Relaxed structures from a DFT study of chd adsorbed on Rh(111) precovered with 2.5 Me-amd per nm²

They can include metastable forms and reference structures, such as a clean host or a free molecule. Learned potentials proposed many of the starting structures, and made any amorphous part.

A slab (C22H44N8Rh100), relaxed in rev-vdW-DF2 with the first 50 atoms held:
174
Lattice="13.4753 0 0 -6.7377 11.67 0 0 0 25" pbc="T T F"
Rh 0 1.556 6
Rh 2.695 1.556 6
Rh 5.39 1.556 6
Rh 8.085 1.556 6
Rh 10.78 1.556 6
Rh -1.347 3.89 6
Rh 1.348 3.89 6
Rh 4.043 3.89 6
Rh 6.738 3.89 6
Rh 9.433 3.89 6
Rh -2.695 6.224 6
Rh 0 6.224 6
Rh 2.695 6.224 6
Rh 5.39 6.224 6
Rh 8.085 6.224 6
Rh -4.043 8.558 6
Rh -1.347 8.558 6
Rh 1.348 8.558 6
Rh 4.043 8.558 6
Rh 6.738 8.558 6
Rh -5.39 10.892 6
Rh -2.695 10.892 6
Rh 0 10.892 6
Rh 2.695 10.892 6
Rh 5.39 10.892 6
Rh 1.348 0.778 8.2
Rh 4.043 0.778 8.2
Rh 6.738 0.778 8.2
Rh 9.433 0.778 8.2
Rh 12.128 0.778 8.2
Rh 0 3.112 8.2
Rh 2.695 3.112 8.2
Rh 5.39 3.112 8.2
Rh 8.085 3.112 8.2
Rh 10.78 3.112 8.2
Rh -1.347 5.446 8.2
Rh 1.348 5.446 8.2
Rh 4.043 5.446 8.2
Rh 6.738 5.446 8.2
Rh 9.433 5.446 8.2
Rh -2.695 7.78 8.2
Rh 0 7.78 8.2
Rh 2.695 7.78 8.2
Rh 5.39 7.78 8.2
Rh 8.085 7.78 8.2
Rh -4.043 10.114 8.2
Rh -1.347 10.114 8.2
Rh 1.348 10.114 8.2
Rh 4.043 10.114 8.2
Rh 6.738 10.114 8.2
Rh 2.692 0.005 10.331
Rh 5.396 4.663 10.336
Rh 10.779 4.666 10.343
Rh 8.09 0.005 10.364
Rh 4.055 2.332 10.356
Rh 6.739 2.314 10.406
Rh 9.434 2.313 10.408
Rh 12.11 2.336 10.367
Rh 1.334 2.354 10.364
Rh 0.016 4.691 10.416
Rh 2.691 4.67 10.368
Rh 8.088 4.673 10.378
Rh -4.041 7.005 10.376
Rh -1.331 6.999 10.366
Rh 1.37 7.001 10.423
Rh 4.037 6.996 10.369
Rh 6.759 6.993 10.371
Rh -5.378 9.332 10.358
Rh -2.694 9.329 10.384
Rh 0.016 9.331 10.391
Rh 2.683 9.333 10.369
Rh 5.391 9.341 10.366
Rh -1.334 11.664 10.35
Rh 4.038 11.666 10.374
Rh 6.717 11.665 10.364
Rh 0.008 1.565 12.493
Rh 2.666 1.552 12.479
Rh -1.357 3.898 12.504
Rh 4.065 3.892 12.477
Rh 6.738 3.906 12.518
Rh 9.433 3.885 12.505
Rh -2.699 6.216 12.496
Rh 5.419 6.221 12.494
Rh -1.376 8.569 12.509
Rh 4.049 8.55 12.491
Rh 6.722 8.564 12.495
Rh -5.397 10.916 12.492
Rh -2.721 10.897 12.486
Rh 2.693 10.883 12.497
Rh 1.342 3.88 12.628
Rh -4.053 8.596 12.647
Rh 1.352 8.565 12.646
Rh 0.001 10.923 12.568
Rh 5.393 10.891 12.633
Rh 10.797 1.548 12.663
Rh 5.328 1.573 12.679
Rh 8.072 1.558 12.703
Rh 2.729 6.178 12.653
Rh -0.028 6.258 12.656
Rh 8.105 6.263 12.683
C 5.307 0.471 14.602
C -0.076 11.608 14.579
C 7.731 0.958 14.734
N 11.103 1.414 14.703
N 1.567 3.858 14.667
H -1.913 5.499 14.721
N 2.99 5.701 14.66
N 8.45 6.401 14.712
N -0.214 6.719 14.671
N 1.345 8.45 14.694
N -4.299 8.601 14.688
H 6.086 9.012 14.733
N 5.332 10.965 14.682
H -2.247 11.42 14.709
C 5.016 1.854 14.79
H 0.09 2.393 14.815
H 10.169 3.266 14.85
H 6.225 3.628 14.758
H 8.131 4.364 14.767
H 4.152 7.424 14.822
H 2.728 10.014 14.784
H -4.151 10.679 14.804
H 8.699 0.512 15.005
H 3.964 2.11 14.969
H 0.043 10.619 15.048
C 11.644 0.373 15.346
C 2.432 4.661 15.291
C 0.551 7.59 15.337
C 0.93 2.783 15.414
C 6.034 2.759 15.431
C -1.202 5.96 15.429
C 3.978 6.494 15.381
C 8.836 7.502 15.359
C -3.983 9.799 15.448
C 5.859 9.833 15.436
C 10.746 2.585 15.491
C 8.245 5.188 15.482
H 4.956 5.974 15.452
C 2.177 9.357 15.477
H 1.614 1.929 15.597
C 7.333 2.027 15.753
H 11.637 3.137 15.842
H -2.924 9.804 15.774
H 8.145 2.741 15.918
H -0.737 5.136 16.004
H 6.798 10.085 15.958
H 9.108 4.95 16.131
H 7.331 5.228 16.105
H -1.783 6.598 16.12
H 2.928 8.821 16.083
H 5.132 9.444 16.173
H 1.588 9.997 16.159
H -4.616 9.921 16.343
H 10.131 2.329 16.37
H 0.527 3.128 16.385
H 5.61 3.197 16.356
H 3.646 6.761 16.401
H 7.193 1.495 16.721
C 2.798 4.385 16.737
C 11.764 0.44 16.855
H 3.849 4.63 16.929
C 8.873 7.532 16.875
C 0.502 7.629 16.851
H 2.65 3.33 16.992
H 12.187 1.405 17.167
H -3.687 8.019 17.239
H -0.192 8.414 17.199
H 10.771 0.354 17.328
H 8.82 6.533 17.314
H 0.168 6.676 17.273
H 1.489 7.862 17.269
H 8.017 8.109 17.265
H 5.662 11.317 17.256
H 2.185 4.988 17.428

A slab (C22H44N8Rh100), relaxed in rev-vdW-DF2 with the first 50 atoms held:
174
Lattice="13.4753 0 0 -6.7377 11.67 0 0 0 25" pbc="T T F"
Rh 0 1.556 6
Rh 2.695 1.556 6
Rh 5.39 1.556 6
Rh 8.085 1.556 6
Rh 10.78 1.556 6
Rh -1.347 3.89 6
Rh 1.348 3.89 6
Rh 4.043 3.89 6
Rh 6.738 3.89 6
Rh 9.433 3.89 6
Rh -2.695 6.224 6
Rh 0 6.224 6
Rh 2.695 6.224 6
Rh 5.39 6.224 6
Rh 8.085 6.224 6
Rh -4.043 8.558 6
Rh -1.347 8.558 6
Rh 1.348 8.558 6
Rh 4.043 8.558 6
Rh 6.738 8.558 6
Rh -5.39 10.892 6
Rh -2.695 10.892 6
Rh 0 10.892 6
Rh 2.695 10.892 6
Rh 5.39 10.892 6
Rh 1.348 0.778 8.2
Rh 4.043 0.778 8.2
Rh 6.738 0.778 8.2
Rh 9.433 0.778 8.2
Rh 12.128 0.778 8.2
Rh 0 3.112 8.2
Rh 2.695 3.112 8.2
Rh 5.39 3.112 8.2
Rh 8.085 3.112 8.2
Rh 10.78 3.112 8.2
Rh -1.347 5.446 8.2
Rh 1.348 5.446 8.2
Rh 4.043 5.446 8.2
Rh 6.738 5.446 8.2
Rh 9.433 5.446 8.2
Rh -2.695 7.78 8.2
Rh 0 7.78 8.2
Rh 2.695 7.78 8.2
Rh 5.39 7.78 8.2
Rh 8.085 7.78 8.2
Rh -4.043 10.114 8.2
Rh -1.347 10.114 8.2
Rh 1.348 10.114 8.2
Rh 4.043 10.114 8.2
Rh 6.738 10.114 8.2
Rh 5.385 0.001 10.33
Rh 12.124 2.332 10.348
Rh 2.684 0.017 10.372
Rh 8.094 0.002 10.36
Rh 10.791 0.011 10.413
Rh 1.357 2.323 10.366
Rh 4.041 2.339 10.363
Rh 6.746 2.335 10.358
Rh 9.431 2.334 10.365
Rh -2.7 4.683 10.361
Rh 0.008 4.673 10.351
Rh 2.721 4.667 10.372
Rh 5.391 4.665 10.362
Rh 8.11 4.671 10.397
Rh -4.04 7.007 10.383
Rh -1.337 6.985 10.393
Rh 1.349 7.001 10.378
Rh 4.047 7.017 10.378
Rh 6.758 6.998 10.366
Rh -5.373 9.323 10.374
Rh -2.697 9.33 10.361
Rh 0.002 9.32 10.36
Rh 2.697 9.323 10.413
Rh 5.392 9.33 10.384
Rh 6.719 11.652 10.38
Rh 5.385 1.546 12.482
Rh -0.012 1.56 12.504
Rh -1.318 3.904 12.461
Rh 1.338 3.882 12.488
Rh 6.737 3.897 12.5
Rh 2.718 6.219 12.51
Rh 5.413 6.222 12.498
Rh -1.352 8.588 12.498
Rh 6.748 8.556 12.51
Rh -5.397 10.918 12.504
Rh -2.688 10.919 12.5
Rh -0.028 10.897 12.479
Rh 2.666 10.896 12.508
Rh 8.03 1.53 12.607
Rh 10.744 1.577 12.615
Rh 9.422 3.844 12.578
Rh 4.05 3.885 12.635
Rh -2.727 6.223 12.586
Rh 0.032 6.208 12.636
Rh 1.313 8.562 12.647
Rh 2.695 1.575 12.654
Rh 8.088 6.199 12.684
Rh -4.041 8.62 12.694
Rh 4.043 8.561 12.652
Rh 5.373 10.897 12.658
N 10.099 2.726 14.447
H -1.633 3.913 14.494
C -3.332 6.57 14.604
N 8.048 1.661 14.65
N 2.817 1.765 14.7
N 4.169 3.658 14.673
H 5.295 5.407 14.726
C 8.731 6.1 14.709
N 0.428 6.23 14.659
C -3.167 8.016 14.653
N 0.836 8.513 14.661
H 7.05 8.65 14.659
N 4.175 8.666 14.693
N 5.175 10.767 14.702
H 6.137 0.822 14.794
H 12.647 1.044 14.804
H 0.763 4.161 14.765
H 3.269 6.784 14.829
H -2.151 8.409 14.812
C -4.271 8.906 14.811
H 1.345 10.53 14.796
H 1.481 0.176 14.851
H 8.673 5.032 14.969
H -4.013 9.941 15.041
H -2.538 6.002 15.109
C 9.074 2.249 15.227
C 11.148 3.411 15.199
C 3.569 2.666 15.338
C 0.506 7.398 15.31
C 5.063 4.554 15.386
C 0.604 5.016 15.449
C 7.886 8.422 15.371
C 4.666 9.718 15.352
C 0.865 9.755 15.415
C 12.272 0.265 15.488
C 2.121 0.781 15.51
C 6.89 1.284 15.454
C 3.706 7.547 15.493
H 6.034 4.082 15.632
H 6.859 6.546 15.727
C 7.89 6.926 15.682
H -0.153 10.107 15.669
H 11.76 2.727 15.81
H 6.433 2.162 15.937
H 10.74 4.199 15.852
H 2.819 0.093 16.027
H 11.398 0.672 16.028
H -0.271 4.773 16.081
H 1.494 5.087 16.102
H 4.534 7.079 16.052
H 13.07 0.053 16.22
H 7.147 0.553 16.239
H 2.936 7.851 16.221
H 1.476 1.253 16.274
H 4.616 4.957 16.311
H 7.641 9.007 16.279
H 1.446 9.66 16.352
C 9.104 2.464 16.722
H 8.33 6.781 16.695
C 3.716 2.542 16.841
C 0.196 7.448 16.793
C 4.636 9.693 16.868
H 8.828 3.506 16.962
H -0.393 8.343 17.03
H 3.929 1.501 17.124
H 10.105 2.291 17.136
H -0.382 6.571 17.103
H 8.401 1.805 17.24
H 4.517 3.169 17.237
H 5.031 8.74 17.246
H 3.6 9.782 17.238
H 2.779 2.827 17.348
H 5.221 10.499 17.314
H 1.111 7.483 17.409

A slab (C22H44N8Rh100), relaxed in rev-vdW-DF2 with the first 50 atoms held:
174
Lattice="13.4753 0 0 -6.7377 11.67 0 0 0 25" pbc="T T F"
Rh 0 1.556 6
Rh 2.695 1.556 6
Rh 5.39 1.556 6
Rh 8.085 1.556 6
Rh 10.78 1.556 6
Rh -1.347 3.89 6
Rh 1.348 3.89 6
Rh 4.043 3.89 6
Rh 6.738 3.89 6
Rh 9.433 3.89 6
Rh -2.695 6.224 6
Rh 0 6.224 6
Rh 2.695 6.224 6
Rh 5.39 6.224 6
Rh 8.085 6.224 6
Rh -4.043 8.558 6
Rh -1.347 8.558 6
Rh 1.348 8.558 6
Rh 4.043 8.558 6
Rh 6.738 8.558 6
Rh -5.39 10.892 6
Rh -2.695 10.892 6
Rh 0 10.892 6
Rh 2.695 10.892 6
Rh 5.39 10.892 6
Rh 1.348 0.778 8.2
Rh 4.043 0.778 8.2
Rh 6.738 0.778 8.2
Rh 9.433 0.778 8.2
Rh 12.128 0.778 8.2
Rh 0 3.112 8.2
Rh 2.695 3.112 8.2
Rh 5.39 3.112 8.2
Rh 8.085 3.112 8.2
Rh 10.78 3.112 8.2
Rh -1.347 5.446 8.2
Rh 1.348 5.446 8.2
Rh 4.043 5.446 8.2
Rh 6.738 5.446 8.2
Rh 9.433 5.446 8.2
Rh -2.695 7.78 8.2
Rh 0 7.78 8.2
Rh 2.695 7.78 8.2
Rh 5.39 7.78 8.2
Rh 8.085 7.78 8.2
Rh -4.043 10.114 8.2
Rh -1.347 10.114 8.2
Rh 1.348 10.114 8.2
Rh 4.043 10.114 8.2
Rh 6.738 10.114 8.2
Rh 5.397 9.336 10.331
Rh -1.339 11.667 10.349
Rh 0.004 0.004 10.36
Rh 8.09 -0.001 10.365
Rh 10.775 0.002 10.36
Rh 1.327 2.333 10.371
Rh 4.037 2.339 10.352
Rh 6.745 2.349 10.36
Rh 9.408 2.339 10.396
Rh 12.127 2.333 10.353
Rh -0.003 4.681 10.373
Rh 2.695 4.666 10.377
Rh 5.381 4.653 10.393
Rh 8.084 4.675 10.381
Rh 10.759 4.665 10.371
Rh -1.347 6.995 10.385
Rh 1.349 6.988 10.412
Rh 4.044 6.988 10.364
Rh 6.742 6.996 10.359
Rh 9.419 6.991 10.378
Rh -2.673 9.317 10.38
Rh -0.008 9.348 10.417
Rh 2.686 9.338 10.361
Rh -5.376 9.356 10.374
Rh -4.048 11.66 10.37
Rh 2.702 1.552 12.49
Rh 5.358 1.57 12.462
Rh 10.776 1.568 12.495
Rh -1.369 3.89 12.493
Rh 1.324 3.881 12.509
Rh -2.706 6.222 12.517
Rh 5.396 6.255 12.499
Rh -4.034 8.589 12.505
Rh 1.374 8.56 12.507
Rh 4.071 8.565 12.481
Rh 6.734 8.587 12.501
Rh -2.682 10.894 12.503
Rh 5.395 10.879 12.483
Rh -0.01 1.546 12.616
Rh 8.087 1.512 12.575
Rh 4.011 3.874 12.636
Rh 6.769 3.895 12.586
Rh 0.003 6.215 12.647
Rh 2.734 6.234 12.642
Rh 0.037 10.911 12.622
Rh 2.751 10.87 12.611
Rh 9.425 3.868 12.682
Rh 8.088 6.291 12.699
Rh -1.325 8.553 12.665
Rh -5.392 10.917 12.662
N 7.406 0.383 14.449
H 5.671 1.583 14.49
N -0.159 1.347 14.648
C 7.368 4.248 14.604
C 8.78 3.777 14.71
N 3.63 3.906 14.663
C 7.203 5.695 14.656
N 3.203 6.187 14.658
H -3.013 6.33 14.675
N -0.125 6.273 14.697
N -1.092 8.39 14.704
N 2.731 11.008 14.655
N -5.488 11.171 14.713
H 3.299 1.839 14.776
H 0.67 4.337 14.78
H 6.186 6.087 14.813
C 8.306 6.586 14.817
H 2.687 8.203 14.788
H 4.668 10.233 14.811
H -1.901 10.303 14.849
H 11.248 1.68 14.899
H -1.232 3.131 14.858
H -4.216 9.528 14.859
H 8.833 2.708 14.972
H 8.049 7.623 15.049
H 6.574 3.677 15.105
C 6.353 1.066 15.197
C 12.226 2.096 15.236
C 1.692 11.578 15.23
C 0.517 0.424 15.341
C 3.543 5.076 15.309
C 9.622 6.098 15.38
C -0.573 7.343 15.354
C 3.153 7.426 15.415
C 3.457 2.695 15.458
C 0.329 5.126 15.472
C -1.462 9.541 15.509
C -4.731 10.233 15.528
C 3.884 10.64 15.471
H 10.648 4.224 15.738
C 9.616 4.602 15.688
H 4.163 7.778 15.697
H 5.728 0.378 15.79
H 6.759 1.844 15.864
H -0.581 9.986 16.006
H 4.295 11.513 16.004
H 4.333 2.454 16.089
H 2.568 2.766 16.112
H -0.48 4.706 16.095
H 1.179 5.374 16.127
H -3.957 10.738 16.136
H -5.382 9.65 16.207
H 3.635 9.867 16.218
H 12.225 2.122 16.339
H -3.614 6.678 16.294
H 2.546 7.326 16.337
H -2.205 9.287 16.286
C 8.392 0.098 16.729
H 9.172 4.454 16.698
C 3.856 5.14 16.791
C 0.499 0.426 16.856
C -0.509 7.405 16.867
H 8.745 1.111 16.995
H 4.484 6.015 17.006
H 4.397 4.246 17.12
H 0.639 11.663 17.129
H 1.509 0.246 17.249
H 0.083 8.276 17.189
H 2.3 11.047 17.241
H 0.154 1.381 17.264
H -0.064 6.511 17.308
H -1.516 7.528 17.294
H 6.589 11.296 17.254
H 2.947 5.233 17.41

A slab (C22H44N8Rh100), relaxed in rev-vdW-DF2 with the first 50 atoms held:
174
Lattice="13.4753 0 0 -6.7377 11.67 0 0 0 25" pbc="T T F"
Rh 0 1.556 6
Rh 2.695 1.556 6
Rh 5.39 1.556 6
Rh 8.085 1.556 6
Rh 10.78 1.556 6
Rh -1.347 3.89 6
Rh 1.348 3.89 6
Rh 4.043 3.89 6
Rh 6.738 3.89 6
Rh 9.433 3.89 6
Rh -2.695 6.224 6
Rh 0 6.224 6
Rh 2.695 6.224 6
Rh 5.39 6.224 6
Rh 8.085 6.224 6
Rh -4.043 8.558 6
Rh -1.347 8.558 6
Rh 1.348 8.558 6
Rh 4.043 8.558 6
Rh 6.738 8.558 6
Rh -5.39 10.892 6
Rh -2.695 10.892 6
Rh 0 10.892 6
Rh 2.695 10.892 6
Rh 5.39 10.892 6
Rh 1.348 0.778 8.2
Rh 4.043 0.778 8.2
Rh 6.738 0.778 8.2
Rh 9.433 0.778 8.2
Rh 12.128 0.778 8.2
Rh 0 3.112 8.2
Rh 2.695 3.112 8.2
Rh 5.39 3.112 8.2
Rh 8.085 3.112 8.2
Rh 10.78 3.112 8.2
Rh -1.347 5.446 8.2
Rh 1.348 5.446 8.2
Rh 4.043 5.446 8.2
Rh 6.738 5.446 8.2
Rh 9.433 5.446 8.2
Rh -2.695 7.78 8.2
Rh 0 7.78 8.2
Rh 2.695 7.78 8.2
Rh 5.39 7.78 8.2
Rh 8.085 7.78 8.2
Rh -4.043 10.114 8.2
Rh -1.347 10.114 8.2
Rh 1.348 10.114 8.2
Rh 4.043 10.114 8.2
Rh 6.738 10.114 8.2
Rh 8.074 4.661 10.343
Rh 4.044 6.998 10.332
Rh 2.699 9.343 10.338
Rh 5.396 0 10.386
Rh 10.785 0.002 10.369
Rh 1.344 2.338 10.365
Rh 4.048 2.337 10.397
Rh 6.725 2.314 10.371
Rh 9.426 2.325 10.362
Rh 12.117 2.342 10.361
Rh -2.693 4.685 10.366
Rh 0.016 4.68 10.402
Rh 2.695 4.658 10.374
Rh 5.375 4.651 10.371
Rh -4.022 7.003 10.375
Rh -1.342 7.012 10.372
Rh 1.34 6.992 10.366
Rh 6.743 7.012 10.365
Rh -5.385 9.337 10.376
Rh -2.695 9.346 10.355
Rh 0.001 9.339 10.35
Rh 5.415 9.332 10.377
Rh 1.345 11.646 10.42
Rh -4.048 11.666 10.396
Rh 6.732 11.65 10.409
Rh -0.012 1.562 12.494
Rh 2.67 1.552 12.495
Rh 8.073 1.577 12.517
Rh -1.355 3.893 12.488
Rh 6.733 3.888 12.521
Rh 9.404 3.906 12.498
Rh 2.702 6.241 12.498
Rh 5.39 6.221 12.491
Rh 8.082 6.205 12.493
Rh 4.043 8.505 12.468
Rh -4.03 8.556 12.503
Rh -1.347 8.562 12.488
Rh 1.373 8.56 12.48
Rh 10.764 1.613 12.611
Rh 1.339 3.876 12.631
Rh -2.689 6.228 12.64
Rh 0.001 6.246 12.636
Rh 6.757 8.559 12.638
Rh -2.685 10.909 12.591
Rh 2.738 10.902 12.593
Rh 5.35 10.92 12.603
Rh 5.377 1.564 12.667
Rh 4.022 3.905 12.673
Rh -5.407 10.882 12.656
Rh 0.054 10.861 12.699
N 3.997 10.878 14.439
H 4.167 8.763 14.523
C -2.115 11.257 14.606
C 4.939 1.038 14.686
H 8.019 1.153 14.719
N 10.688 1.519 14.651
H -0.354 2.707 14.746
N 1.477 3.695 14.675
N 3.756 4.14 14.713
N -2.476 6.288 14.686
N -0.164 6.561 14.664
H 6.623 6.575 14.746
N 7.022 8.612 14.682
C -0.962 10.37 14.654
N -5.611 10.779 14.706
H 1.781 1.088 14.808
H 10.694 3.602 14.803
H 1.921 6.549 14.826
H -1.151 9.296 14.803
C 0.369 10.864 14.815
H 4.049 1.636 14.93
H 5.803 4.505 14.892
H 9 5.732 14.886
H 1.135 10.114 15.039
H -3.026 10.878 15.092
C 10.686 0.336 15.225
C 3.982 9.626 15.198
C -1.337 6.612 15.306
C 7.354 0.565 15.399
C 10.501 2.729 15.446
C 0.247 3.381 15.382
C 2.594 3.962 15.352
C 1.046 6.878 15.411
C 6.619 7.435 15.432
C 7.427 9.695 15.351
C 1.414 0.304 15.487
C 4.899 4.548 15.518
C 9.768 6.272 15.462
H -0.358 4.286 15.561
H -4.088 7.295 15.639
H 1.159 7.968 15.576
C 6.075 1.354 15.656
H 6.31 2.425 15.651
H 3.006 9.446 15.685
H 9.461 2.804 15.813
H 5.592 7.532 15.832
H 4.785 5.585 15.88
H 0.504 0.694 15.977
H 4.775 9.596 15.961
H 2.186 0.138 16.262
H 7.922 0.462 16.343
H 11.192 2.783 16.305
H 0.417 2.858 16.338
H 7.295 7.198 16.272
H 5.055 3.894 16.392
H 9.887 5.756 16.433
H 1.077 6.373 16.392
C 10.646 0.195 16.728
H 5.704 1.109 16.677
C -1.375 7.051 16.757
C 2.575 4.073 16.864
C 7.417 9.686 16.868
H -2.33 7.531 16.998
H -0.576 7.772 16.97
H 3.196 11.09 17.041
H 4.899 11.567 17.111
H 10.362 1.131 17.217
H 3.142 4.954 17.192
H 3.047 3.19 17.328
H 1.56 4.166 17.259
H 6.663 9.002 17.27
H -5.075 9.365 17.256
H 7.221 10.684 17.274
H -1.246 6.197 17.444
